According to DFT (PBEsol), the Au_Pt defect (next to 8 Pt and 4 V) in Pt6TiV (No. 123) (1-in-24 replacement) has a density of states within about 0.4 eV of the Fermi level of 0.838 states/eV per atom, a spin polarisation near the Fermi level of 58.36 %, a net spin moment of the cell of 6.101 μB and a largest spin moment on one atom of 1.520 μB. At the HSE06 hybrid DFT level, the (010) surface of Au2Ag6Sb (Immm) (4.3 Å film) shows a calculated band gap of 0.00 eV. Experiment gives undoped Zn0.5Mg0.5Ga2O4 (alloy, spinel, Fd-3m) a band gap of 4.75 eV (single crystal). At the DFT-LDA level, the neutral Zn_Mg defect in Ga4MgO8Zn (No. 160) (56-site supercell) shows a calculated widest gap near the Fermi level of 1.843 eV and a calculated gap between filled and empty levels of 1.843 eV. At the r²SCAN+D3(BJ) level, the Zr_Hf defect (12-fold site) in As2GeHf6 (No. 157) (1-in-18 replacement) shows a density of states within about 0.4 eV of the Fermi level of 0.396 states/eV per atom. According to DFT (PBEsol), the (100) surface of GaAl4PAs4 (Imm2) (8.0 Å film) has an electron affinity of 4.25 eV. At the BEEF-vdW level, the (100) surface of ReGa3 (P42/mnm) (16.2 Å film) (remark: doubtful: it includes the strain energy of another functional's geometry) shows a surface energy of 1.54 J/m2. According to r²SCAN+D3(BJ), Br2HfS2 (No. 12) has a calculated smallest direct gap of 1.938 eV. At the r2SCAN meta-GGA level, the (100) face of Co4Ni8Pt (No. 12) (11.7 Å thick layer) shows a calculated band gap of 0.00 eV.